Calculated properties

[DFT-PBE] BeAl2P2S (space group P-6m2): average electron effective mass = 0.36 m0